First-principles data

Q: What does r²SCAN+rVV10 give for CsSiF5 (No. 5)?
A: The heat of formation is -3.40 eV atom⁻¹.

Q: What does GGA-PBEsol give for Sc8ThN9 (No. 139)?
A: The heat of formation is -1.96 eV atom⁻¹.